Calculated properties

At the DFT (LDA) level, Au substituting for Pt in PtGaGe (F-43m) (1 in 8) shows an electronic density of states near the Fermi level (within about 0.4 eV) of 0.295 states/eV per atom.
At the DFT-r2SCAN level, an O_N center (site 3 of 8) in hafnium zirconium tantalum nitride (Hf₃Zr₄TaN₈) (P3m1, #156) (4.17% O-doped) shows an electronic density of states near the Fermi level (within about 0.4 eV) of 0.270 states/eV per atom.
According to rev-vdW-DF2, In substituting for W in WB (C2/c) (1 in 14) has an electronic density of states near the Fermi level (within about 0.4 eV) of 0.383 states/eV per atom.
According to vdW-DF3-opt1, a Ni_Ir center in strontium iridium germanide (Sr₂IrGe) (R3m, #160) (14.3% Ni-doped) has an electronic density of states near the Fermi level (within about 0.4 eV) of 0.823 states/eV per atom.
According to DFT-r2SCAN, a neutral Pd-on-In antisite (next to 12 Pd) in Pd7In3 (C2/m) (30-atom cell) has an electronic density of states near the Fermi level (within about 0.4 eV) of 0.435 states/eV per atom.
According to r²SCAN+D3(BJ), a Ga_Pd center in Nb₂PdS₄Se₂ (C2/m, #12) (1/5 substitution) has an electronic density of states near the Fermi level (within about 0.4 eV) of 0.152 states/eV per atom.
At the DFT-PBEsol level, FeCoAl₂ intermetallic (P4/mmm, #123) (with +2.25% equibiaxial strain applied parallel to (001)) shows an electronic density of states near the Fermi level (within about 0.4 eV) of 0.809 states/eV per atom, a spin polarization near E_F of -38.64 % and a maximum atom-resolved spin moment of 0.574 Bohr magnetons.
At the r²SCAN+SOC level, B1 uranium monoantimonide shows an electronic density of states near the Fermi level (within about 0.4 eV) of 1.333 states/eV per atom, a maximum atom-resolved spin moment of 2.464 Bohr magnetons and a max. abs. orbital moment on a single atom of 1.599 Bohr magnetons. Experimentally, it has an ordered moment of 2.82 μB (rock-salt, for U, neutron scattering).
At the HISS level, Ru₇CuAl₆ intermetallic (P4/mmm, #123) shows an electronic density of states near the Fermi level (within about 0.4 eV) of 0.615 states/eV per atom.
According to HISS, calcium platinum copper silicide (Ca₂Pt₄CuSi₃) (P4̄m2, #115) has an electronic density of states near the Fermi level (within about 0.4 eV) of 0.410 states/eV per atom.
At the r²SCAN+SOC level, a Cd_Ag center in SrLa₂Ag₂Al₇ intermetallic (C2/m, #12) (1/6 substitution) shows an electronic density of states near the Fermi level (within about 0.4 eV) of 0.388 states/eV per atom.
According to DFT-HSE06, an Al_Ga center in copper gallium silicide (Cu₇GaSi₂) (I4/mmm, #139) (1/5 substitution) has an electronic density of states near the Fermi level (within about 0.4 eV) of 0.242 states/eV per atom.
At the v2-sregTM level, Mg2NiS4 (Imma) shows an electronic density of states near the Fermi level (within about 0.4 eV) of 0.479 states/eV per atom.
According to r²SCAN+D3(BJ), a neutral Bi-on-Mg antisite (site 3 of 5) in Mg14InBi (P4/mmm) (32-atom cell) has an electronic density of states near the Fermi level (within about 0.4 eV) of 0.395 states/eV per atom.
At the HSE12s level, Cu₂GeHgSe₂Te₂ (Fmm2, #42) shows an electronic density of states near the Fermi level (within about 0.4 eV) of 0.032 states/eV per atom.
According to r²SCAN+D3(BJ), TaVPt₁₄ intermetallic (P4/mmm, #123) has an electronic density of states near the Fermi level (within about 0.4 eV) of 0.914 states/eV per atom.
At the DFT-r2SCAN level, a Ru_Cu (q = 0) center in RuCo₂Cu intermetallic (I4̄m2, #119) (36-atom supercell) shows an electronic density of states near the Fermi level (within about 0.4 eV) of 0.676 states/eV per atom, a spin polarization near E_F of -23.61 %, a net spin magnetization integrated over the cell of 48.92 Bohr magnetons and a maximum atom-resolved spin moment of 2.103 Bohr magnetons.
According to r²SCAN+SOC, an Au_Pd (q = 0) center in Pd₆AuIn₈ intermetallic (R3̄, #148) (30-atom supercell) has an electronic density of states near the Fermi level (within about 0.4 eV) of 0.318 states/eV per atom.
At the r²SCAN+D3(BJ) level, TaCu2Al (P4mm) shows an electronic density of states near the Fermi level (within about 0.4 eV) of 0.357 states/eV per atom.
At the DFT-HSE06 level, a Pd_Fe (q = 0) center (next to 3 Fe, 8 Ni and 1 Pd) in Fe₄PdNi₇ intermetallic (P1̄, #2) (24-atom supercell) shows an electronic density of states near the Fermi level (within about 0.4 eV) of 0.293 states/eV per atom, a spin polarization near E_F of -31.50 %, a net spin magnetization integrated over the cell of 35.03 Bohr magnetons and a maximum atom-resolved spin moment of 3.424 Bohr magnetons.
At the BEEF-vdW level, Nb substituting for Au in A15 Ta3Au (Pm-3n) (12.5% Nb) shows an electronic density of states near the Fermi level (within about 0.4 eV) of 1.043 states/eV per atom.
According to DFT-r2SCAN, a Ga_Ge center in lithium barium cadmium germanide (Li₂BaCd₂Ge₂) (R3̄m, #166) (1/8 substitution) has an electronic density of states near the Fermi level (within about 0.4 eV) of 0.267 states/eV per atom.
At the optB88-vdW level, a V_Zr (q = 0) center in ScHf₃Zr₂ intermetallic (P6̄2m, #189) (48-atom supercell) shows an electronic density of states near the Fermi level (within about 0.4 eV) of 0.992 states/eV per atom.
According to DFT-PBEsol, a V_Ti (q = 0) center (site 1 of 2) in CO₂Ti₆ (Pnnm, #58) (36-atom supercell) has an electronic density of states near the Fermi level (within about 0.4 eV) of 0.754 states/eV per atom.